Computed values

We ran hybrid DFT (HSE06) on orthorhombic Ga2BAs3 (Imm2, no. 44) and found that its cell volume per atom is 19 Å3/atom.
When CdI2-type VI2 (P-3m1, no. 164) (+3% uniaxial deformation along [1-100]) is calculated with MACE-MPA-0+D3(BJ) (machine-learned potential), the lowest zone-centre optic mode frequency (negative when imaginary) is 94.93 cm⁻¹.
We ran rSCAN on cubic GaCuLaCa (F-43m, no. 216) (remark: doubtful: it includes the strain energy of another functional's geometry) and found that its E_f is -0.3 eV/atom.
We ran PET-OMat-S (machine-learned potential) on orthorhombic NiIrMo2 (Pmm2, no. 25) and found that its bulk elastic modulus is 256 GPa.
When monoclinic NbZrCN (P21/m, no. 11) is calculated with OFR2, the E_f is -1.3 eV/atom.
We ran DFT (r2SCAN) on MgCdPd3Si (R3m) (-0.8% uniaxial strain along [1-100]) and found that its unit-cell parameter c is 11.26 Å, its calculated density is 8.314 g/cm^3, its average nearest-neighbor distance is 2.565 Å, its min. Si–1NN distance is 2.447 Å, its longest Si bond length in the first coordination shell is 2.452 Å and its mean ε_trans is 0.241 %.
We ran r²SCAN+SOC on CaCu2Sn (P4/mmm) and found that its cell volume per atom is 19 Å3/atom.
When tetragonal TaLiNaCsS4 (I-4, no. 82) (at p = 2 GPa) is calculated with SCAN0, the cell volume per atom is 26 Å3/atom.